Computed values

GLLB-SC predicts that monoclinic CsTaB2O6 (space group Cm) has a calculated Eg (GLLB-SC) of 6.05 eV.
GLLB-SC predicts that Mg2TiS4 (space group Cmmm) has a calculated Eg (GLLB-SC) of 1.40 eV.
GLLB-SC gives Ga2SiO5 (space group P-1) a calculated Eg (GLLB-SC) of 6.33 eV.